Al3GeMn3Si2 (Fmm2) was studied in DFT (r2SCAN), where its average nearest-neighbor distance around Ge (CN = 14) equals 2.689 angstrom.
Ru4Al5Ge (Cmmm) was studied in DFT (r2SCAN), where its average nearest-neighbor distance around Ge (CN = 14) equals 2.784 angstrom.